Calculated properties

C54 TiGe2 (space group Fddd), dilute Ga solute by DFT-r2SCAN => solution energy of Ga -0.03 eV, ΔH_sol(Ga) at saturation 0.06 eV, change in crystal volume on incorporating a single gallium impurity 0.7 Å3, change in heat of solution ΔH_sol on going from the elemental reference to saturation 0.09 eV
ScGe3 (space group Cmcm), dilute Ga solute by DFT-r2SCAN => solution energy of Ga -0.05 eV, ΔH_sol(Ga) at saturation 0.04 eV, change in crystal volume on incorporating a single gallium impurity 0.9 Å3, change in heat of solution ΔH_sol on going from the elemental reference to saturation 0.09 eV
HfGe (space group #62), dilute Ga dopant by DFT-r2SCAN => solution energy of Ga -0.17 eV, ΔH_sol(Ga) at saturation 0.13 eV, change in crystal volume on incorporating a single gallium impurity 0.0 Å3, change in heat of solution ΔH_sol on going from the elemental reference to saturation 0.29 eV
CaGe2 (space group #164), dilute Ga dopant by DFT-r2SCAN => solution energy of Ga -0.47 eV, ΔH_sol(Ga) at saturation -0.12 eV, change in crystal volume on incorporating a single gallium impurity -0.9 Å3, change in heat of solution ΔH_sol on going from the elemental reference to saturation 0.35 eV